Calculated properties

compound & symmetry & system & theory & remark & result \\
\hline
LuInTa2O8 & P2 & - & PBEsol & - & mean electronic relative permittivity 4.836; long-wavelength refractive index (mean over directions) 2.199 \\
Co3Pd2 & - & film with its surfaces parallel to the (001) planes, about 8 Å thick ({210} on the underlying cubic axes) & PBEsol & - & work function 4.51 eV \\
CdP2SnS6 & #148 & atomically thin sheet, 1 layer & LDA & doubtful: it includes the strain energy of another functional's geometry & cleavage energy 0.26 J/m² \\
Ba3Hf2SnO9 & #123 & - & PBEsol & - & computed widest gap near the Fermi level 2.746 eV; computed gap between filled and empty levels 2.746 eV \\
TiNbGe4 & F222 & (110) surface, 8.7 Å film & PBEsol & doubtful: it includes the strain energy of another functional's geometry & surface energy 1.93 J/m² \\
WMoSe3Te & #156 & neutral point defect V_Se (site 3 of 3), 24-atom cell, from the pure elements & PBE & doubtful: it includes the strain energy of another functional's geometry & defect formation energy 2.65 eV \\
PtCu3Al6 & #156 & neutral point defect Al_Cu (site 2 of 3), 30-atom cell & optB88-vdW & - & density of states within about 0.4 eV of the Fermi level 0.277 states/eV per atom \\
Pb3ZrTi2O9 & #6 & neutral point defect V_Pb (6-fold site), 30-atom cell & LDA & - & computed widest gap near the Fermi level 1.219 eV; computed gap between filled and empty levels 0.919 eV \\
ordered NbAs0.5P0.5 & #44 & (010) slab, 3.4 Å film & optB88-vdW & - & electron affinity 5.03 eV \\
AlBNP & P3m1 & neutral H interstitial, 36-atom cell, from the pure elements & PBE+D3 & doubtful: it includes the strain energy of another functional's geometry & defect formation energy -0.61 eV \\
Cd3ZnS2Te2 & #35 & - & PBEsol & - & transverse speed of sound in a polycrystal 1.789 km/s; elastic Debye temperature 198.2 K \\
GeSn2N4 & #11 & - & PBEsol & - & mean distance from Ge to its 4 nearest neighbours 1.871 Å \\